First-principles data

Q: What does HISS give for O interstitial near the amorphous HfO2/amorphous InGa3Zn2O8 interface (6.3 Å into the amorphous InGa3Zn2O8 from interface 1, bonded to 1 Ga + 1 O at charge +1, bonded to 1 Ga + 1 In + 2 Zn at charge -2) (remark: one site in one model; a metastable level in HSE06; the glass itself may hold the carrier; includes a wider rearrangement of the stack; the defect moves or rebonds away from this site; not converged with the cell's size; its depth differs with its charge; the same calculation in HSE06 missed its lab check)?
A: The trap energy ET − EV for the 0/-1 transition, with respect to the a-InGa3Zn2O8 valence band is 3.63 eV.